First-principles data

Calculations on the reaction Cu(hfac)2* → Cu(CF3C(O)CC(CF3)O)(hfac)* + H* on Al-terminated θ-CuAl2(001) precovered with 10.9 H per nm² (1.83 nm² cell, hfac: hexafluoroacetylacetonate) with rev-vdW-DF2 (remark: the barrier may be too high, as the path starts above the reactants' lowest state; the surface itself rearranges; the layer rearranges into a higher form than its reference, and a lower one may exist; a lower path, on which other bonds change too, may exist; further bonds break past the saddle) yield a C–H distance in the transition state, breaking bond of 1.78 Å, an imaginary frequency of the transition state (magnitude, rigid slab) of 920 cm-1, a q_Bader(ads) at the TS of -5.05 e and a ZPE difference between transition state and initial state of -0.26 eV.
With rev-vdW-DF2, we obtain for the reaction chd* → cyclo[CH2CHCHCHCHCH]* + H* on Ru(0001) precovered with 1.9 (MeCp) per nm² (1.59 nm² cell, chd: 1,3-cyclohexadiene) a C–H distance in the transition state, breaking bond of 1.37 Å, an imaginary frequency of the transition state (magnitude, rigid slab) of 491 cm-1, a q_Bader(ads) at the TS of -0.49 e and a ZPE difference between transition state and initial state of -0.12 eV.
With rev-vdW-DF2, we obtain for the bond scission step Co(CH₂CHCH₂)(CO)₃* → Co(CH₂CHCH)(CO)₃* + H* on the Co/Si-terminated (100) facet of CoSi decorated with Co adatoms at 20.5 nm⁻² (1.56 nm² cell) (remark: DFT didn't follow the whole path) a C–H distance in the transition state, breaking bond of 1.73 Å, an imaginary frequency of the transition state (magnitude, rigid slab) of 777 cm-1, a q_Bader(ads) at the TS of -1.71 e and a ZPE difference between transition state and initial state of -0.14 eV.
With rev-vdW-DF2, we obtain for the reaction Mo(CH2CHCH2)Cp(CO)2* → Mo(cyclo[CCHCHCHCH])(CH2CHCH2)(CO)2* + H* on Mo(321) precovered with 6.6 CO per nm² (1.67 nm² cell) (remark: the barrier may be far too high, as the path may not begin at the reactant's lowest pose; the barrier may be too low, as DFT didn't follow the whole path) a C–H distance in the transition state, breaking bond of 1.59 Å, an imaginary frequency of the transition state (magnitude, rigid slab) of 1053 cm-1, a q_Bader(ads) at the TS of -2.11 e and a ZPE difference between transition state and initial state of -0.04 eV.
With rev-vdW-DF2, we obtain for H loss from adsorbed (CH₃)₃CNH₂ to give CH₃C(CH₂)(CH₃)NH₂* and H* on Rh(111) after preadsorption of 1.9 C5H5 per nm² (1.57 nm² cell) a C–H distance in the transition state, breaking bond of 1.52 Å, an imaginary frequency of the transition state (magnitude, rigid slab) of 937 cm-1, a q_Bader(ads) at the TS of 0.03 e and a ZPE difference between transition state and initial state of -0.16 eV.
With rev-vdW-DF2, we obtain for the surface reaction CH₂CHCH₂_ads → CH₂CHCH_ads + H_ads on single-crystal Ir(100) a C–H distance in the transition state, breaking bond of 1.51 Å, an imaginary frequency of the transition state (magnitude, rigid slab) of 772 cm-1, a q_Bader(ads) at the TS of -0.17 e and a ZPE difference between transition state and initial state of -0.13 eV.
With rev-vdW-DF2, we obtain for the reaction Ni(CH2CHCH2)(Cp)* → Ni(CH2CCH2)(Cp)* + H* on Ni-terminated δ-Ni2Si(100) (axes b < a < c) precovered with 2.9 N(CH3)2 per nm² (1.05 nm² cell) (remark: the layer rearranges into a higher form than its reference, and a lower one may exist) a C–H distance in the transition state, breaking bond of 1.83 Å, an imaginary frequency of the transition state (magnitude, rigid slab) of 505 cm-1, a q_Bader(ads) at the TS of -0.65 e and a ZPE difference between transition state and initial state of -0.19 eV.
Calculations on the reaction CH3CHCH* → CH3CCH* + H* on Al-terminated NiAl(100) with rev-vdW-DF2 yield a C–H distance in the transition state, breaking bond of 1.73 Å, an imaginary frequency of the transition state (magnitude, rigid slab) of 686 cm-1, a q_Bader(ads) at the TS of -2.24 e and a ZPE difference between transition state and initial state of -0.12 eV.
With rev-vdW-DF2, we obtain for the reaction CH4* → CH3* + H* on Al/Ru-terminated RuAl(110) a C–H distance in the transition state, breaking bond of 1.55 Å, an imaginary frequency of the transition state (magnitude, rigid slab) of 971 cm-1, a q_Bader(ads) at the TS of -0.18 e and a ZPE difference between transition state and initial state of -0.12 eV.
With rev-vdW-DF2, we obtain for the reaction CH2CCHC* → CHCCHC* + H* on Si-terminated HfSi(210) (axes b < c < a) a C–H distance in the transition state, breaking bond of 1.78 Å, an imaginary frequency of the transition state (magnitude, rigid slab) of 943 cm-1, a q_Bader(ads) at the TS of -2.80 e and a ZPE difference between transition state and initial state of -0.17 eV.
With rev-vdW-DF2, we obtain for the reaction CH2CHCH2* → CH2CHCH* + H* on Pt(111) a C–H distance in the transition state, breaking bond of 1.55 Å, an imaginary frequency of the transition state (magnitude, rigid slab) of 779 cm-1, a q_Bader(ads) at the TS of 0.06 e and a ZPE difference between transition state and initial state of -0.14 eV.
Calculations on surface decomposition of CH₃CH(CH₃)NCCH₃* to CH₃C(CH₃)NCCH₃* + H* on the Al termination of Ni₂Al₃(10-11) with rev-vdW-DF2 yield a C–H distance in the transition state, breaking bond of 1.62 Å, an imaginary frequency of the transition state (magnitude, rigid slab) of 577 cm-1, a q_Bader(ads) at the TS of -2.26 e and a ZPE difference between transition state and initial state of -0.16 eV.